Simulation summary

PBEsol run on GeSn3Si2N8 (C2) finished: conduction-band effective mass = 0.21 mₑ
PBEsol run on rutile HfO2, biaxially strained by +1.6% in the (001) plane finished: conduction-band effective mass = 0.70 mₑ
PBE run on Li2BiNbO6 (R-3) finished: conduction-band effective mass = 0.75 mₑ
PBE run on B5P4Sb (Imm2) (remark: doubtful) finished: conduction-band effective mass = 0.31 mₑ
r²SCAN run on TaNS (C2/m) finished: conduction-band effective mass = 1.26 mₑ
PBEsol run on Cd3ZnS3Se (Ima2) finished: conduction-band effective mass = 0.11 mₑ
PBE+D3(BJ) run on W4S5Se3 (P3m1), biaxially strained by -1.5% in the (0001) plane finished: conduction-band effective mass = 0.48 mₑ
RPBE run on Ruddlesden-Popper Sr2ZrO4 (I4/mmm), biaxially strained by +1.6% in the (001) plane (remark: doubtful) finished: conduction-band effective mass = 0.58 mₑ
PBE run on HfTiO4 (P-4m2) (remark: doubtful) finished: conduction-band effective mass = 1.12 mₑ
r²SCAN run on Ca2WTeO8 (I-4) finished: conduction-band effective mass = 1.17 mₑ
r2SCAN+rVV10 run on rock-salt CsF (remark: doubtful) finished: conduction-band effective mass = 0.58 mₑ
LDA run on MgTe3 (P-421m) finished: conduction-band effective mass = 0.15 mₑ
PBE run on Na6Cl5Br (Cmmm) finished: conduction-band effective mass = 0.39 mₑ
r²SCAN run on Ge2Bi2Te5 (Cm) (remark: doubtful: the gap is so narrow that the bands may be inverted) finished: conduction-band effective mass = 0.10 mₑ
PBE run on MgCu2O4 (I41/a), at a pressure of 3 GPa finished: conduction-band effective mass = 2.20 mₑ
r²SCAN run on TiSiC2 (P3m1), +3% biaxial (0001) strain at constant perpendicular cell length (remark: doubtful) finished: conduction-band effective mass = 0.93 mₑ